According to MPB, on r2SCAN with the gap of HSE06, monoclinic CdCu₂SiTeS₃ (space group Cm) has a min. pitch of two adjacent waveguides operating at 1310 nm of 1206 nm.

According to r2SCAN meta-GGA, cubic WV₃ (space group Fm3̄m) has a mean atomic volume of 14.0 Å³/atom.

At the r2SCAN+DMFT at 600 K with a fixed double counting, paramagnetic, with an assumed rate for phonons level, monoclinic Ni₈Fe₂Ge (space group C2/m) shows an electrical resistivity at 600 K from dynamical mean-field theory of 92 micro-ohm cm and a paramagnetic-state thermoelectric power at 600 K from dynamical mean-field theory of 6 μV/K.

According to strained cells' stresses (r2SCAN+rVV10), Mg4TeSe3 (space group R3m) has an AMSET input longitudinal modulus of 68 GPa.

At the r2SCAN meta-GGA level, the (010) surface of MgZnTeSe (space group Pca21) shows a specific surface energy of 0.29 J/m^2.

At the r2SCAN meta-GGA level, monoclinic Ru₂La₂Si₂C (space group C2/m) shows a magnetization M of 0.00 Bohr magnetons per atom.

According to r2SCAN meta-GGA, the (010) facet of orthorhombic Sc₃AsS₂ (space group Immm) has a specific surface energy of 0.66 J/m^2.

At the an optimally tuned hybrid (PBE-based, with a spin-orbit correction) level, scheelite-type ReKO₄ shows an offset of the lowest direct gap above the band gap, calculated with the optimally tuned hybrid of 0.00 eV.

According to r2SCAN+rVV10, orthorhombic Al₄InAs₅ (space group Imm2) has a magnetization M of 0.00 Bohr magnetons per atom.

According to Boltzmann equation in r2SCAN+rVV10, monoclinic Sn₃S₄ (space group C2/m) has a r2SCAN BTE coherent share of κ_lat at 300 K of 13.65 %, a κph anisotropy ratio (max/min, 300 K, r2SCAN-BTE) of 3.85, a smallest principal value of the lattice thermal conductivity tensor at 300 K from the Boltzmann transport equation with r²SCAN of 0.57 W/(m·K), an average phonon broadening relative to mode frequency at 300 K from the BTE with the r2SCAN functional of 5.11 % and an average lattice thermal conductivity at 300 K from the Boltzmann transport equation with r2SCAN of 1.33 W/(m·K).

According to r2SCAN meta-GGA, HfPd6Sn (space group P4/mmm) has an E_form of -0.70 eV/atom.

According to r2SCAN+rVV10, orthorhombic TlCaPO₄·6H₂O (space group Pmn2₁) has a calculated density of 2.97 g/cm³, a formation energy ΔEcp relative to the most competing phases of 8 meV/atom and an energy of cohesion of 4.08 eV/atom.

According to HSE06 hybrid DFT, triclinic Al₃Sm₅BaSi₉ON₂₀ (space group P1) has an electronic dielectric constant of 4.73, a frequency of the lowest Γ-point optical mode of -18 cm⁻¹ and a highest phonon frequency at Γ with the non-analytical term correction of 1061 cm⁻¹.

According to r2SCAN meta-GGA, olivine-type ZnLu₂S₄ has a shear modulus of elasticity of 35 GPa and a tensile modulus of 90 GPa.

At the isotropic Eliashberg theory in r2SCAN level, orthorhombic RhHoGe (space group Pnma) shows an isotropic Eliashberg Tc (r2SCAN, SOC-corrected where applicable) of 0.2 K.

According to Meep, on r2SCAN, orthorhombic AlCu₄Pr (space group Cmmm) has a WGP extinction ratio at 365 nm of 20.6 dB and a transmittance of the wire-grid polariser at a wavelength of 365 nm of 65 %.

According to r2SCAN meta-GGA, cubic BiPdNd (space group F4̄3m) (remark: 4f levels left out) has a theoretical band-gap energy of 0.24 eV.

At the the Boltzmann equation for a metal (on r2SCAN's electron-phonon coupling, with PBEsol's spin-orbit correction) level, tetragonal Mo₄W₂Ta₃ (space group I4/mmm) (spin-orbit: if heavy) shows a phonon-limited electrical resistivity at 300 K of 5.22 micro-ohm cm, a phonon-limited resistivity at 300 K along the most conductive direction (r2SCAN, with any spin-orbit correction) of 4.50 micro-ohm cm, a ρ_max/ρ_min over directions (r2SCAN, SOC-corrected where applicable) of 1.71, an electron mean free path λ at 300 K (r2SCAN, with any SOC correction) of 20.5 nm, a Drude relaxation time at 300 K (r2SCAN, with any spin-orbit correction) of 23.2 fs and a ρ(300 K) for 8 nm × 8 nm wire (r2SCAN, SOC-corrected where applicable) of 15.3 micro-ohm cm.

At the Boltzmann equation in r2SCAN+rVV10 level, rhombohedral SnGeO₃ (space group R3̄) shows a r2SCAN BTE coherent share of κ_lat at 300 K of 1.36 %, an average phonon broadening relative to mode frequency at 300 K from the BTE with the r2SCAN functional of 1.14 % and an average lattice thermal conductivity at 300 K from the Boltzmann transport equation with r2SCAN of 20.94 W/(m·K).

At the r2SCAN meta-GGA level, cubic In₇Ni₃ (space group Im3̄m) shows a shear modulus of elasticity of 48 GPa and a tensile modulus of 122 GPa.

According to r2SCAN+rVV10, BiIn2Te3 (space group Immm) has a mean atomic volume of 31.6 Å³/atom.

At the r2SCAN+rVV10 level, Mg3CdSe4 (space group P-43m) shows a K0 of 51 GPa.

According to r2SCAN meta-GGA, monoclinic Ba₄AsSBr₂ (space group P2/m) has a ρ(300 K) for 8 nm × 8 nm wire (r2SCAN, SOC-corrected where applicable) of 80.5 micro-ohm cm, a Drude relaxation time at 300 K (r2SCAN, with any spin-orbit correction) of 16.9 fs, a phonon-limited resistivity at 77 K from the Ziman formula (r2SCAN, including any spin-orbit correction) of 7.61 micro-ohm cm, a Drude plasma frequency calculated with r2SCAN of 2.77 eV, a d ln ρe-ph/dT at T = 300 K (r2SCAN, SOC-corrected where applicable) of 0.346 % per K and a ρ_max/ρ_min over directions (r2SCAN, SOC-corrected where applicable) of 1.04.

At the r2SCAN+rVV10, without spin-orbit coupling, averaged at 300 K, over all directions level, orthorhombic InZnAgSe₃ (space group C222₁) shows an avg. mh* of 0.68 m_0.